Crystal & System & Functional & Remark & Binding energy relative to interstitial F 5.1 Å into amorphous InGaZnO4, bound positive, Fermi level at the amorphous InGaZnO4 conduction band edge [eV] \\
\hline
oxygen vacancy with incorporated fluorine near the interface between amorphous SiO2 and the amorphous InGaZnO4 beneath it & a-InGaZnO4 side of interface 2, d = 1.2 Å & r2SCAN meta-GGA & one site in one model; not checked against measurements & 1.88 \\